| crystal | case | functional | total spin moment for q = -3 [Bohr magnetons] |
|---|---|---|---|
| baddeleyite-type hafnium dioxide | calcium on the hafnium site next to lutetium on the hafnium site (Ca(Hf)–Lu(Hf)) | HSE06 | 0 |